{"compound": "HgZnGeSe4", "space_group": "I-4, tetragonal", "method": "r²SCAN+rVV10", "m*_DOS,e [m_e]": 0.14, "electron effective mass in the lightest direction [m_e]": 0.14, "largest principal value of the conduction-band effective mass tensor [m_e]": 0.16, "CB to CB+1 separation ΔE at the CBM k-point [eV]": 1.36, "m*_DOS,h [m_e]": 2.01, "lowest hole effective mass in any crystal direction [m_e]": 0.56}
{"compound": "BiPa2O2", "space_group": "I4/mmm, tetragonal", "method": "r2SCAN", "cell volume per atom [Å^3/atom]": 20.0}
{"compound": "Si2P4O3F2", "space_group": "P-1, triclinic", "method": "r²SCAN+rVV10", "E_form [eV/atom]": -2.00}
{"compound": "Li6Ca2CdO6", "space_group": "R-3, rhombohedral", "method": "r2SCAN", "average electron effective mass [m_e]": 0.59}
{"compound": "AlOI", "space_group": "Pca21", "system": "gap: G0W0, wavelength: 230, thickness: 500", "method": "derived from G0W0@r²SCAN", "computed E_g (G0W0) [eV]": 4.25}
{"compound": "YCF2", "space_group": "R-3m, rhombohedral", "method": "r²SCAN+D4", "D_calc [g/cm3]": 4.49, "decomposition energy (negative if stable) [meV per atom]": 232}
{"compound": "SrSbH", "space_group": "P21/m, monoclinic", "method": "r2SCAN", "D_calc [g/cm3]": 4.48, "decomposition energy (negative if stable) [meV per atom]": 102, "E_coh [eV/atom]": 2.90, "Fermi-level density of states [per eV per atom]": 0.13}
{"compound": "Rb2LiCuTe2", "space_group": "P-4m2, tetragonal", "method": "r²SCAN+rVV10", "net spin moment [μ_B/atom]": 0.00}
{"compound": "Zr4FeP", "space_group": "P4/mcc", "system": "no spin", "method": "r2SCAN", "E_form [eV/atom]": -0.49}
{"compound": "LiTi3N4", "space_group": "C2/m, monoclinic", "method": "PBEsol, at 300 K with vibrations", "mean atomic volume at T = 300 K from the PBEsol functional with lattice vibrations [Å^3/atom]": 9.24}
{"compound": "LiTaO2", "space_group": "R3m", "method": "PBEsol", "e_33,max [C/m²]": 0.97, "maximum longitudinal piezoelectric strain coefficient [pC/N]": 12.5, "maximum longitudinal piezoelectric voltage coefficient [mV m/N]": 88.7, "maximum shear-mode piezoelectric charge coefficient [pC/N]": 29.0, "d_h [pC/N]": 0.7, "maximum thickness-mode coupling k_t² for longitudinal bulk acoustic waves [%]": 2.5}
{"compound": "AsOBr", "space_group": "C2, monoclinic", "method": "r²SCAN+D4", "E_form [eV/atom]": -0.93}
{"compound": "LuRhH3", "space_group": "Pm-3m, cubic", "method": "anisotropic Eliashberg theory in PBEsol", "superconducting transition temperature from anisotropic Eliashberg theory [K]": 5.1}
{"compound": "LiBe2F5", "space_group": "C2", "method": "r²SCAN+rVV10", "frequency of the lowest-lying optical mode [1/cm]": 107, "highest phonon frequency at Γ with the non-analytical term correction [1/cm]": 1094, "summed width of the hyperbolic frequency windows [1/cm]": 584, "frequency of the softest polar mode [1/cm]": 107}
{"compound": "WOBr3", "space_group": "P-1, triclinic", "method": "r²SCAN+rVV10", "remark": "without LO-TO splitting", "highest-frequency Γ mode without LO–TO splitting [1/cm]": 484}
{"compound": "SrBi2Ta2O9", "space_group": "I4/mmm, tetragonal", "experiment": "SrBi2Ta2O9 (Cmc21): band gap 3.94 eV (photoconductivity)", "method": "HSE06", "computed smallest direct band-gap energy E_g,dir [eV]": 4.12}